Calculated properties

Ni-substituted Pbca ZrO<sub>2</sub> (antipolar orthorhombic), Ni/(all cations) = 6.25%, compensating O vacancy site fraction = 3.12%, no applied stress, one SQS realization with cell contents Zr<sub>30</sub>Ni<sub>2</sub>O<sub>62</sub> by r2SCAN+rVV10 → unit-cell volume per cation site 33.54 Å³, total magnetic moment of the cell (spin only, ferromagnetic initialization) 4 μ_B
decomposition of adsorbed SiHN(C(CH<sub>3</sub>)(NCH<sub>3</sub>))(CH<sub>3</sub>) to adsorbed N,N'-dimethylacetamidinate and adsorbed SiH over Ir(111), Me-amd: N,N'-dimethylacetamidinate by r2SCAN+rVV10//rev-vdW-DF2 (remark: the same calculation in rev-vdW-DF2 missed its lab check) → activation energy (E<sub>a</sub>) relative to the adsorbed reactant state 0.26 eV
InGaZnO<sub>4</sub> (amorphous, low density, 4.75 g/cm³), H atom (of a hydroxyl; nearest O at 0.980 and 1.85 Å; its O has Zn at 2.03 Å (which has 4 O), Zn at 2.09 Å (4 O), In at 2.15 Å (5 O)) at interstitial H (charge +1; as a hydroxyl; nearest metals Zn at 2.4 Å, In at 2.5 Å, Zn at 2.8 Å, Zn at 2.9 Å and Ga at 3.2 Å) by DFT (r2SCAN) (remark: such values missed their lab check, which had only other elements; a learned potential made the glass; includes a lasting rearrangement of the glass) → ²H quadrupole coupling C_Q (eQV_zz/h) 0.250 MHz, quadrupole asymmetry parameter η 0.06
amorphous GaZnO_x (Ga/Zn = 1/1), O atom (bonded to 2 Ga and 2 Zn; to 2 Ga and 1 Zn without the defect; 3.12 Å from the defect) at an O vacancy (charge 0; the missing O was bonded to 2 Ga and 1 Zn; nearest metals Zn at 1.6 Å, Ga at 1.6 Å, Ga at 2.7 Å, Zn at 3.7 Å and Ga at 3.7 Å) by LAK on r2SCAN geometries (remark: such values missed their lab check; a learned potential made the glass) → ¹⁷O quadrupolar coupling constant C_Q 5.07 MHz